Computed values

We ran r2SCAN+rVV10 on a (111)-stacked superlattice of perovskite-structured SrTiO3 and BaZrO3 (alternating 1 and 1 cation planes, zero stress) (remark: not checked against measurements) and found that its relative energy ΔE referenced to 0.5 perovskite SrTiO3 and 0.5 perovskite BaZrO3 is 149.6 meV per formula unit.